Calculated properties

Formula; System; Theory; Remark; Shortest bond length Ta-N [Å]; Longest bond length Ta-N [Å]; Bond length Ta-N (to the adsorbate) [Å]
distorted cubic TaN(100) without adsorbates; "surface Ta atom (bonded to 5 N, and to N of the adsorbate; 0.4 Å below the adsorbate-free surface's top heavy atom; one of 2 alike) beside intact adsorbed HfCp(NMe2)3, surface concentration Γ = 0.65 nm⁻²"; r2SCAN+rVV10; "the thin slab distorts; the surface is metastable, as it has a lower form; a bond of the surface opens"; 2.23; 2.48; 2.21